According to r²SCAN linear response, CsMnCl4 (P4/mbm) (transition: Néel) has a θCW (linear response) of 496 K and a magnon bandwidth from linear-response theory of 137 meV.
According to PBE+U linear response, Fe₃O₄ (#141) (transition: Curie) has a θCW (linear response) of -538 K, a magnon bandwidth from linear-response theory of 89 meV and a magnon stiffness (linear response) of 152 meV Å².
According to r²SCAN linear response, LuMn₂Te₅ (#129) (transition: Néel) has a θCW (linear response) of -1854 K, a magnon bandwidth from linear-response theory of 115 meV and a magnon velocity from linear response of 34.6 km/s.
At the r²SCAN linear response level, RbFeO2 (I-42d) (transition: Néel) shows a θCW (linear response) of -1566 K, a magnon bandwidth from linear-response theory of 191 meV and a magnon velocity from linear response of 59.3 km/s.
At the r²SCAN linear response level, NiTiN₂ (#141) shows a θCW (linear response) of -639 K.
According to PBE+U linear response, Ruddlesden-Popper Sr₂FeO₄ (transition: Curie) has a θCW (linear response) of 731 K and a magnon bandwidth from linear-response theory of 231 meV.
According to r²SCAN linear response, LiFeO2 (I-42d) (transition: Néel) has a θCW (linear response) of -1358 K, a magnon bandwidth from linear-response theory of 162 meV and a magnon velocity from linear response of 54.3 km/s.
According to r²SCAN linear response, double perovskite Ba₂MnReO₆ (transition: Curie) has a θCW (linear response) of 292 K and a magnon bandwidth from linear-response theory of 47 meV.
According to r²SCAN linear response, CuFeO(PO₄) (#15) (transition: Néel) has a θCW (linear response) of -318 K, a magnon bandwidth from linear-response theory of 144 meV and a magnon velocity from linear response of 25.7 km/s.
At the r²SCAN linear response level, MnSiN2 (Pna21) (transition: Néel) shows a θCW (linear response) of -1094 K, a magnon bandwidth from linear-response theory of 99 meV and a magnon velocity from linear response of 32.6 km/s.
According to r²SCAN linear response, MgV₂Te₃ (#36) has a θCW (linear response) of -136 K.
In the lab, MnSe (α, Fm-3m) shows a Curie-Weiss temperature of -361 K (magnetic susceptibility). At the r²SCAN linear response level, MnSe (#164) (transition: Néel) shows a θCW (linear response) of -1555 K.
According to PBE linear response, Fe₂MnGa (#123) (transition: Curie) has a θCW (linear response) of 328 K.
According to PBE linear response, CaMnGe (#129) (transition: Néel) has a θCW (linear response) of -1730 K.
At the r²SCAN linear response level, CuMnSe2 (Pna21) (transition: Curie) shows a θCW (linear response) of 521 K.
According to PBE linear response, MnCo2PdN (P4/mmm) (transition: Curie) has a θCW (linear response) of 380 K.
At the PBE+U linear response level, Ca₂CuO₃ (#47) (transition: Néel) shows a θCW (linear response) of -296 K, a magnon bandwidth from linear-response theory of 464 meV and a magnon velocity from linear response of 204.6 km/s.
At the r²SCAN linear response level, Mn₄Fe₂BeSi₂ (#38) (transition: Curie) shows a θCW (linear response) of 1271 K.
In the lab, MnO (fcc, Fm-3m) shows a Curie-Weiss temperature of -610 K. According to r²SCAN linear response, wurtzite MnO has a θCW (linear response) of -1145 K.
At the r²SCAN linear response level, Tl₂AlCrF₆ (#139) (transition: Néel) shows a θCW (linear response) of -68 K, a magnon bandwidth from linear-response theory of 6 meV and a magnon velocity from linear response of 3.5 km/s.
According to PBE linear response, CaMnAs₂ (#11) (transition: Néel) has a θCW (linear response) of -3234 K.
At the PBE linear response level, HfMnCo₂H (#71) (transition: Curie) shows a θCW (linear response) of 586 K.
According to PBE linear response, Fe3Pt (R-3m) (transition: Curie) has a θCW (linear response) of 1635 K and a magnon bandwidth from linear-response theory of 607 meV.
According to r²SCAN linear response, KAgFe2Te4 (P2) has a θCW (linear response) of -1627 K.